r2SCAN predicts that tetragonal gallium vanadate (GaVO4) (space group No. 82) (at a pressure of 2 GPa) has a theoretical VBM–CBM gap of 3.60 eV.
SevenNet-l3i5 (machine-learned potential) gives orthorhombic Ge4Se2STe (space group No. 65) an E_form of -0.16 eV atom⁻¹.